Formula	Symmetry	Case	Method	Result
TiSnS₄	P-3m1	biaxially strained by +0.75% in the (0001) plane	MACE-MPA-0+D3(BJ) (machine-learned potential)	elastic strain energy 1.215 meV per atom; mean biaxial stress (tension positive) 1.254 GPa
ScAl₂N₃	P-6m2	uniaxial [1-100] strain of +1.5%	MACE-MPA-0 (machine-learned potential)	elastic strain energy 1.321 meV per atom; σ_uniaxial (tensile > 0) 2.556 GPa
MgV₂S₆	C2/m	(001)-plane biaxial strain: +3%, cell clamped out of plane	DFT (r2SCAN)	elastic strain energy 9.202 meV per atom; mean biaxial stress (tension positive) 1.962 GPa
GdGa₃O₆	R3	[0001] axis strained by +2.4%, remaining dimensions unchanged	PET-OMat-S (machine-learned potential)	elastic strain energy 4.040 meV per atom; σ_uniaxial (tensile > 0) 4.660 GPa